Simulation summary

Crystal	Case	Theory	Remark	Segregation energy from its most stable site in bulk Cu (negative if bound) (most stable site) [eV]
O in the core of the Σ13 (510)[001] STGB in FCC Cu	with 1.02 solute atoms per square nanometre	DFT-r2SCAN	this method missed its lab check	-1.34